First-principles data

Within LAK on r2SCAN geometries, an H atom (neighbours Zn at 1.98 Å (which has 4 O); nearest O at 2.37 and 2.39 Å) with the most spin in its sphere at interstitial H (charge 0; as H on metal; nearest metals Zn at 2.0 Å, Ga at 2.3 Å, Ga at 2.5 Å, Zn at 2.6 Å and Zn at 2.7 Å) in amorphous InGaZnO$_{4}$ (a-InGaZnO$_{4}$) (remark: a learned potential made the glass; the structure isn't a minimum in HSE06; this form is never the stable one in HSE06) is found to have a l = 0 component of the spin population in the atom's PAW augmentation sphere of 0.296 electrons.